gaseous B(CH2tBu)Cl2 (name: dichloro(neopentyl)borane) was studied in G0W0@ωB97X-D3(BJ)//ωB97X-D3(BJ) (remark: not checked against measurements), where its ionization energy of occupied level 15, counted from the highest, degenerate levels grouped equals 22.4 eV, its ionization energy of occupied level 16, counted from the highest, degenerate levels grouped equals 25.3 eV, its ionization energy of occupied level 17, counted from the highest, degenerate levels grouped equals 25.9 eV and its ionization energy of occupied level 18, counted from the highest, degenerate levels grouped equals 26.3 eV.